Computed values

## Si: silicon with 3 C, 1 O and 1 H added, in charge state −1, structure 8a3379
PBEsol results
energy from the start: -1.50 eV